First-principles data

Formula; Symmetry; Case; Method; Remark; Result
tetragonal Y5Ag2In; I4/mcm, #140; neutral Y monovacancy (14-fold site), 32-atom cell; DFT-r2SCAN; -; "mean outward relaxation of the nearest neighbours around the defect -0.028 Å; maximum host-atom displacement Δr_max 0.143 Å"
tetragonal MnCo4Ni4; I4/mmm, #139; -; PET-OMat-S (machine-learned potential); -; cell volume per atom 11 Å³/atom
BeBr2; Ibam; Se substituting for Br, 12.5% Se; PBEsol+D3; -; "total spin moment m_s of the cell 1 Bohr magnetons; largest atomic spin magnetic moment 0.341 Bohr magnetons"
monoclinic Y2FeC2; C2/m, #12; neutral C monovacancy (next to 1 Fe), 30-atom cell, from the pure elements; DFT-PBEsol; -; E_f 1.1 eV
hexagonal SrPdP; P-6m2, #187; -; DFT-HSE06; -; "mean density of states in a window of roughly ±0.2 eV centred on E_F 0.310 states/eV per atom; mean Fermi velocity ⟨v_F⟩ 8.232 10⁵ m/s"
Al6PAs3Sb2; P3m1; neutral P vacancy, 48-atom cell; AM05; -; calculated E_LUMO − E_HOMO 0.000 eV
monoclinic Pb3S2Se; C2/c, #15; I incorporated on the Se sublattice, 1 in 6; DFT-PBEsol; doubtful; substitutional energy 0.1 eV
orthorhombic La3AlO; Cmcm, #63; -; TM; -; mean density of states in a window of roughly ±0.4 eV centred on E_F 0.878 states/eV per atom
(11-20) rhombohedral Mg3La2Zn3 surface; R3m, #160; 7.5 Å film; DFT-HSE06; -; mean density of states in a window of roughly ±0.2 eV centred on E_F 0.543 states/eV per atom
monoclinic Cd4HgS3Se2; Cm, #8; Zn incorporated on the Cd sublattice (next to 4 Se), 1 in 12; DFT-PBEsol; -; substitutional energy -0.2 eV
(010) monoclinic Zn3Se2Te surface; Cc, #9; 12.3 Å film; r²SCAN+D4; -; electron affinity (EA) 3.5 eV
tetragonal KNaAl2Si2; P4mm, #99; neutral Al monovacancy, 48-atom cell; r²SCAN+D4; doubtful: the moment doesn't fit the electron count, so bands are partly filled on this k-mesh; "total spin moment m_s of the cell 0.502 Bohr magnetons; largest atomic spin magnetic moment 0.052 Bohr magnetons"